[transition-state theory on r²SCAN+rVV10] clean copper (111) surface, reaction [C6H6N]* + AlEt3 → Et* + [C6H6N]AlEt2 (AlEt3 = triethylaluminium) at a full inhibitor layer of aniline (bound by aniline → C6H6N* + ½ H2; 5.4 per nm²), less one molecule per cell,, at a gas pressure of 10 Pa, in a 1.48 nm² simulation cell (remark: not checked against measurements; a lower path may exist; from a constrained structure, not a true saddle; the final products' energy is unknown; with estimated vibrations): log10 of the net rate per site in s⁻¹ at 150 °C, for this reaction in the absence of competing ones = -23.2, log10 of the net rate per site in s⁻¹ at 250 °C, for this reaction in the absence of competing ones = -19.1, log10 of the net rate per site in s⁻¹ at 350 °C, for this reaction in the absence of competing ones = -16.3
[transition-state theory on optB88-vdW//r²SCAN+rVV10] amorphous HfO2 with 6.7×10¹⁴ OH/cm², reaction O-H* + ZrCl4 → O-ZrCl3* + HCl at a full inhibitor layer of aniline (bound by aniline + OH* → C6H6N* + H2O; 4.2 per nm²), less one molecule per cell,, at a gas pressure of 10 Pa, in a 1.19 nm² simulation cell (remark: not checked against measurements; one patch of a glass that a learned potential made; with estimated vibrations): log10 of the net rate per site in s⁻¹ at 150 °C, for this reaction in the absence of competing ones = -0.4, log10 of the net rate per site in s⁻¹ at 250 °C, for this reaction in the absence of competing ones = 2.2, log10 of the net rate per site in s⁻¹ at 350 °C, for this reaction in the absence of competing ones = 3.1
[transition-state theory on rev-vdW-DF2//r²SCAN+rVV10] amorphous SiO2 with 4.1×10¹⁴ OH/cm², reaction [C8H17O3P]H* + Hf(NMe2)4 → [C8H17O3P]Hf(NMe2)3* + HNMe2 (Hf(NMe2)4 = tetrakis(dimethylamido)hafnium) at a full inhibitor layer of octylphosphonic acid (bound by OctPO3H2 + OH* → PC8H18O3* + H2O; 4.1 per nm²), at a gas pressure of 10 Pa, in a 1.45 nm² simulation cell (remark: not checked against measurements; a product has no bond to the surface, and might desorb; one patch of a glass that a learned potential made; other bonds change too; the slab has a lower form; with estimated vibrations): log10 of the net rate per site in s⁻¹ at 150 °C, for this reaction in the absence of competing ones = -24.4, log10 of the net rate per site in s⁻¹ at 250 °C, for this reaction in the absence of competing ones = -20.8, log10 of the net rate per site in s⁻¹ at 350 °C, for this reaction in the absence of competing ones = -18.3
[transition-state theory on r²SCAN+rVV10] clean tungsten (110) surface, reaction HfCl4 → HfCl3* + Cl* at a full inhibitor layer of imidazole (bound by imidazole → C3H3N2* + ½ H2; 6.1 per nm²), less one molecule per cell,, at a gas pressure of 10 Pa, in a 1.48 nm² simulation cell (remark: not checked against measurements; an unconfirmed saddle; the inhibitors move aside, over an unknown barrier; the product can fall back, so it assumes a further step that takes 1 s; with estimated vibrations): log10 of the net rate per site in s⁻¹ at 150 °C, for this reaction in the absence of competing ones = 1.9, log10 of the net rate per site in s⁻¹ at 250 °C, for this reaction in the absence of competing ones = 0.8, log10 of the net rate per site in s⁻¹ at 350 °C, for this reaction in the absence of competing ones = -1.4
[transition-state theory on optB88-vdW//r²SCAN+rVV10] clean TiN(100) surface, reaction [C2H5S]* + Ru(EtCp)2 → EtCp* + [C2H5S]Ru(EtCp) (Ru(EtCp)2 = bis(ethylcyclopentadienyl)ruthenium) at a full inhibitor layer of diethyl sulfide (bound by Et2S → C2H5S* + C2H5*; 2.2 per nm²), less one molecule per cell,, at a gas pressure of 10 Pa, in a 1.78 nm² simulation cell (remark: not checked against measurements; no saddle was found; the products lie above the transition state; with estimated vibrations): log10 of the net rate per site in s⁻¹ at 150 °C, for this reaction in the absence of competing ones = -24.5, log10 of the net rate per site in s⁻¹ at 250 °C, for this reaction in the absence of competing ones = -18.6, log10 of the net rate per site in s⁻¹ at 350 °C, for this reaction in the absence of competing ones = -15.1
[transition-state theory on optB88-vdW//r²SCAN+rVV10] clean ruthenium (0001) surface, reaction Ru(EtCp)2 → C14H17Ru* + H* (by C-H scission; Ru(EtCp)2 = bis(ethylcyclopentadienyl)ruthenium) at a full inhibitor layer of (3-aminopropyl)triethoxysilane (bound by APTES → SiC9H22NO3* + ½ H2; 1.3 per nm²), at a gas pressure of 10 Pa, in a 1.57 nm² simulation cell (remark: not checked against measurements; assumes that the H is carried off; the inhibitors move aside, over an unknown barrier; with estimated vibrations): log10 of the net rate per site in s⁻¹ at 150 °C, for this reaction in the absence of competing ones = 3.5, log10 of the net rate per site in s⁻¹ at 250 °C, for this reaction in the absence of competing ones = 2.6, log10 of the net rate per site in s⁻¹ at 350 °C, for this reaction in the absence of competing ones = 2.0